Simulation summary

We ran PBE on Ba2TiSnO6 [P4/mmm] and found that its formation energy is -2.66 eV atom⁻¹.